| formula | space group | system | functional | result |
|---|---|---|---|---|
| PbAu2Rb2 | #15 | gold-197 Mössbauer spectra | r²SCAN | quadrupole splitting (Au) 2.81 mm/s; field gradient Vzz (Au) 25.3 ×10²¹ V/m²; field gradient's asymmetry (Au) 0.53 |
| AuRb4H2F | #10 | gold-197 Mössbauer spectra | r2SCAN+rVV10 | quadrupole splitting (Au) 0.47 mm/s; field gradient Vzz (Au) 4.35 ×10²¹ V/m²; field gradient's asymmetry (Au) 0.31 |
| IrRhLaSb2 | #129 | iridium-193 Mössbauer spectra | r²SCAN | quadrupole splitting (Ir) -0.75 mm/s; field gradient Vzz (Ir) -4.87 ×10²¹ V/m²; field gradient's asymmetry (Ir) 0.00 |
| Al4Zn3AuCa2 | #115 | gold-197 Mössbauer spectra | r²SCAN | quadrupole splitting (Au) -0.91 mm/s; field gradient Vzz (Au) -8.54 ×10²¹ V/m²; field gradient's asymmetry (Au) 0.00 |
| Sn2PdIrSr | #129 | iridium-193 Mössbauer spectra | r²SCAN | quadrupole splitting (Ir) -0.30 mm/s; field gradient Vzz (Ir) -1.98 ×10²¹ V/m²; field gradient's asymmetry (Ir) 0.00 |
| ZnIrTi4 | #123 | iridium-193 Mössbauer spectra | r²SCAN | quadrupole splitting (Ir) -1.77 mm/s; field gradient Vzz (Ir) -11.5 ×10²¹ V/m²; field gradient's asymmetry (Ir) 0.00 |
| IrRhSr2O8 | #2 | iridium-193 Mössbauer spectra | r²SCAN | quadrupole splitting (Ir) -3.06 mm/s; field gradient Vzz (Ir) -19.4 ×10²¹ V/m²; field gradient's asymmetry (Ir) 0.37 |
| IrRh3La2 | #166 | iridium-193 Mössbauer spectra | r²SCAN | quadrupole splitting (Ir) -3.78 mm/s; field gradient Vzz (Ir) -24.5 ×10²¹ V/m²; field gradient's asymmetry (Ir) 0.00 |
| BaPdAuGa2 | P4/nmm | 197Au Mössbauer spectrum | r²SCAN | quadrupole splitting (Au) 1.15 mm/s; field gradient Vzz (Au) 10.8 ×10²¹ V/m²; field gradient's asymmetry (Au) 0.00 |
| Ir2RhY3 | #65 | iridium-193 Mössbauer spectra | r²SCAN | quadrupole splitting (Ir) 0.32 mm/s |
| Zn3AuBa2Ge4 | #115 | gold-197 Mössbauer spectra | r²SCAN | quadrupole splitting (Au) -0.48 mm/s; field gradient Vzz (Au) -4.50 ×10²¹ V/m²; field gradient's asymmetry (Au) 0.00 |
| In3Au2PdY3 | #189 | gold-197 Mössbauer spectra | r²SCAN | quadrupole splitting (Au) 2.56 mm/s; field gradient Vzz (Au) 24.2 ×10²¹ V/m²; field gradient's asymmetry (Au) 0.00 |
| Bi3AuSr | #31 | gold-197 Mössbauer spectra | r2SCAN+rVV10 | quadrupole splitting (Au) 0.75 mm/s; field gradient Vzz (Au) 6.23 ×10²¹ V/m²; field gradient's asymmetry (Au) 0.92 |
| IrRh3Na4S8 | #166 | iridium-193 Mössbauer spectra | r²SCAN | quadrupole splitting (Ir) 1.48 mm/s; field gradient Vzz (Ir) 9.57 ×10²¹ V/m²; field gradient's asymmetry (Ir) 0.00 |
| AuNa6Br8 | #139 | gold-197 Mössbauer spectra | r2SCAN+rVV10 | quadrupole splitting (Au) -0.35 mm/s; field gradient Vzz (Au) -3.31 ×10²¹ V/m²; field gradient's asymmetry (Au) 0.00 |
| IrInSe3 | #148 | iridium-193 Mössbauer spectra | r²SCAN | quadrupole splitting (Ir) 0.52 mm/s; field gradient Vzz (Ir) 3.39 ×10²¹ V/m²; field gradient's asymmetry (Ir) 0.00 |
| Au6K4S5 | #190 | gold-197 Mössbauer spectra | r2SCAN+rVV10 | quadrupole splitting (Au) -5.35 mm/s; field gradient Vzz (Au) -50.0 ×10²¹ V/m²; field gradient's asymmetry (Au) 0.23 |
| AuCuSc2C | #123 | gold-197 Mössbauer spectra | r²SCAN | quadrupole splitting (Au) -0.86 mm/s; field gradient Vzz (Au) -8.09 ×10²¹ V/m²; field gradient's asymmetry (Au) 0.00 |
| NiPt6Au | P4/mmm | 197Au Mössbauer spectrum | r²SCAN | quadrupole splitting (Au) 0.24 mm/s; field gradient Vzz (Au) 2.24 ×10²¹ V/m²; field gradient's asymmetry (Au) 0.00 |
| Ir2RhLa6 | #15 | iridium-193 Mössbauer spectra | r²SCAN | quadrupole splitting (Ir) -0.91 mm/s; field gradient Vzz (Ir) -5.83 ×10²¹ V/m²; field gradient's asymmetry (Ir) 0.29 |
| La5InSn2 | I4/mcm | 119Sn Mössbauer spectrum | r²SCAN | quadrupole splitting (Sn) 0.69 mm/s; field gradient Vzz (Sn) -7.50 ×10²¹ V/m²; field gradient's asymmetry (Sn) 0.85 |
| Ga3Ir2Ca2 | #12 | iridium-193 Mössbauer spectra | r²SCAN | quadrupole splitting (Ir) -4.44 mm/s; field gradient Vzz (Ir) -27.6 ×10²¹ V/m²; field gradient's asymmetry (Ir) 0.53 |
| IrHgTlF6 | #163 | iridium-193 Mössbauer spectra | r²SCAN | quadrupole splitting (Ir) -0.96 mm/s; field gradient Vzz (Ir) -6.19 ×10²¹ V/m²; field gradient's asymmetry (Ir) 0.00 |
| Zn15Au2Hf2 | #166 | gold-197 Mössbauer spectra | r²SCAN | quadrupole splitting (Au) -0.41 mm/s; field gradient Vzz (Au) -3.82 ×10²¹ V/m²; field gradient's asymmetry (Au) 0.00 |
| IrBi2AgO6 | #146 | iridium-193 Mössbauer spectra | r²SCAN | quadrupole splitting (Ir) 0.82 mm/s; field gradient Vzz (Ir) 5.32 ×10²¹ V/m²; field gradient's asymmetry (Ir) 0.00 |
| Au2Mg5 | #72 | gold-197 Mössbauer spectra | r²SCAN | quadrupole splitting (Au) -0.73 mm/s; field gradient Vzz (Au) -6.88 ×10²¹ V/m²; field gradient's asymmetry (Au) 0.05 |
| AgIr2Sc3 | #123 | iridium-193 Mössbauer spectra | r²SCAN | quadrupole splitting (Ir) 0.22 mm/s; field gradient Vzz (Ir) 1.44 ×10²¹ V/m²; field gradient's asymmetry (Ir) 0.00 |
| Sr2IrAuAl4 | Amm2 | 197Au Mössbauer spectrum | r²SCAN | quadrupole splitting (Au) 1.75 mm/s; field gradient Vzz (Au) 15.8 ×10²¹ V/m²; field gradient's asymmetry (Au) 0.52 |
| LaAu2Ga2 | I4/mmm | 197Au Mössbauer spectrum | r²SCAN | quadrupole splitting (Au) -0.42 mm/s; field gradient Vzz (Au) -3.93 ×10²¹ V/m²; field gradient's asymmetry (Au) 0.00 |
| Sn3AuTi5 | #46 | gold-197 Mössbauer spectra | r²SCAN | quadrupole splitting (Au) 0.59 mm/s; field gradient Vzz (Au) 5.57 ×10²¹ V/m²; field gradient's asymmetry (Au) 0.20 |
| TaIrMgO6 | #102 | iridium-193 Mössbauer spectra | r²SCAN | quadrupole splitting (Ir) 4.09 mm/s; field gradient Vzz (Ir) 26.3 ×10²¹ V/m²; field gradient's asymmetry (Ir) 0.23 |
| La2Ni3AuAs4 | P-4m2 | 197Au Mössbauer spectrum | r²SCAN | quadrupole splitting (Au) -0.05 mm/s; field gradient Vzz (Au) -0.44 ×10²¹ V/m²; field gradient's asymmetry (Au) 0.00 |